Formula & Symmetry & System & Theory & Remark & Result \\
\hline
ZnInGaO4 & R3m & arsenic dopant on an oxygen site, ordered structure, O site coordinated by 1 Ga and 3 Zn, neutral charge state, 1 unpaired electron, defect concentration 1×10²⁰ cm⁻³, directionally averaged & HSE06 (partly with r2SCAN force constants) + T-matrix and Boltzmann transport & the same calculation in r2SCAN missed its lab check; leaves out scattering by the defect's spin or reorientation; the real, disordered material conducts heat much less well; probably a little high, from the phonon mesh & reduction of the lattice thermal conductivity at 300 K 44 %; added thermal resistivity at 300 K 31 m K/kW \\
bixbyite In2O3 & Ia-3 & Mo on In's site, C2-symmetric In site, charge +2, 1 unpaired electron, no free-carrier scattering, 1e20 defects/cm³ & HSE06 (partly with r2SCAN force constants) + T-matrix and Boltzmann transport & the same calculation in r2SCAN missed its lab check on dopants that give free carriers; the defect's scattering is probably a little low; leaves out scattering by the defect's spin or reorientation & reduction of the lattice thermal conductivity at 300 K 11 %; added thermal resistivity at 300 K 9.6 m K/kW \\
diamond cubic Si & Fd-3m & substitutional tellurium dopant, charge q = 0, n_def = 1×10²⁰ cm⁻³ & r2SCAN + T-matrix and Boltzmann transport & this method missed its lab check; rough, as its electronic state depends on the k-points; sensitive to a small gap between the defect's levels & reduction of the lattice thermal conductivity at 300 K 65 %; added thermal resistivity at 300 K 12 m K/kW \\
wurtzite GaN & - & gold dopant on a gallium site, direction-averaged, q = -2, n_def = 1e20 cm⁻³, carrier-phonon scattering not included & PBEsol (partly with r2SCAN force constants) + T-matrix and Boltzmann transport & the same calculation in r2SCAN missed its lab check on dopants that give free carriers; the defect's scattering is probably a little low; from a small supercell, whose images affect the defect strongly; rough, as an atom is too loosely held to be harmonic & reduction of the lattice thermal conductivity at 300 K 71 %; added thermal resistivity at 300 K 11 m K/kW \\
cubic BP & - & yttrium dopant on a boron site, 1E20 defects/cm3 of charge +2, Y relaxes away from the ideal site, phonon scattering by carriers not included & r2SCAN + T-matrix and Boltzmann transport & this method missed its lab check on dopants that give free carriers; rough, as its electronic state depends on the k-points; rough, as an atom is too loosely held to be harmonic; sensitive to a small gap between the defect's levels; its structure depends on the supercell's size & reduction of the lattice thermal conductivity at 300 K 80 %; added thermal resistivity at 300 K 8.3 m K/kW \\
zinc-blende ZnSe & F-43m & Al on Zn's site, charge +1, no free-carrier scattering, 1e20 defects/cm³ & HSE06 (partly with r2SCAN force constants) + T-matrix and Boltzmann transport & the same calculation in r2SCAN missed its lab check on dopants that give free carriers; the defect's scattering is probably a little low & reduction of the lattice thermal conductivity at 300 K 13 %; added thermal resistivity at 300 K 8.8 m K/kW \\
monoclinic HfO2 & P21/c & selenium dopant on an oxygen site, threefold-coordinated O site, neutral charge state, Se relaxed off-site, defect concentration 1 × 10²⁰ cm⁻³, directionally averaged & r2SCAN + T-matrix and Boltzmann transport & this method missed its lab check; the host's anharmonic force constants fit less well than usual & reduction of the lattice thermal conductivity at 300 K 21 %; added thermal resistivity at 300 K 20 m K/kW \\
diamond-cubic Ge & Fd-3m & interstitial P, charge -1, no free-carrier scattering, 1e20 defects/cm³ & r2SCAN + T-matrix and Boltzmann transport & this method missed its lab check on dopants that give free carriers; rough, as its electronic state depends on the k-points; rough, as an atom is too loosely held to be harmonic; sensitive to a small gap between the defect's levels & reduction of the lattice thermal conductivity at 300 K 43 %; added thermal resistivity at 300 K 12 m K/kW \\
4H-SiC & P63mc & rhodium dopant on a carbon site, 4H, C(k) site, q = -1, off-center Rh, no phonon-carrier scattering, n_def = 1×10²⁰ cm⁻³, orientational average & r2SCAN + T-matrix and Boltzmann transport & this method missed its lab check on dopants that give free carriers; the defect's scattering is probably a little low & reduction of the lattice thermal conductivity at 300 K 67 %; added thermal resistivity at 300 K 4.7 m K/kW \\
zincblende GeSi & - & iridium dopant on a germanium site, ordered model, charge q = 0, spin moment 1 μB per defect, n_def = 1×10²⁰ cm⁻³ & HSE06 (partly with r2SCAN force constants) + T-matrix and Boltzmann transport & the same calculation in r2SCAN missed its lab check; leaves out scattering by the defect's spin or reorientation; from a small supercell, whose images affect the defect strongly; the real, disordered material conducts heat much less well & reduction of the lattice thermal conductivity at 300 K 78 %; added thermal resistivity at 300 K 27 m K/kW \\
zincblende ZnTe & - & arsenic dopant on a zinc site, charge state +1, free-carrier scattering neglected, defect concentration 1 × 10²⁰ cm⁻³ & r2SCAN + T-matrix and Boltzmann transport & this method missed its lab check on dopants that give free carriers; the defect's scattering is probably a little low & reduction of the lattice thermal conductivity at 300 K 51 %; added thermal resistivity at 300 K 58 m K/kW \\
AlSb & F-43m & Co on Al's site, charge -1, 3 unpaired electrons, no free-carrier scattering, 1e20 defects/cm³ & PBEsol (partly with r2SCAN force constants) + T-matrix and Boltzmann transport & the same calculation in r2SCAN missed its lab check on dopants that give free carriers; the defect's scattering is probably a little low; leaves out scattering by the defect's spin or reorientation & reduction of the lattice thermal conductivity at 300 K 19 %; added thermal resistivity at 300 K 5.8 m K/kW \\
beta-Si3N4 & - & gold interstitial, direction-averaged, q = +1, n_def = 1e20 cm⁻³, carrier-phonon scattering not included & HSE06 (partly with r2SCAN force constants) + T-matrix and Boltzmann transport & the same calculation in r2SCAN missed its lab check on dopants that give free carriers; the defect's scattering is probably a little low; this method makes the pure crystal's conductivity far too high; a defect's relative effect may be much too large & reduction of the lattice thermal conductivity at 300 K 43 % \\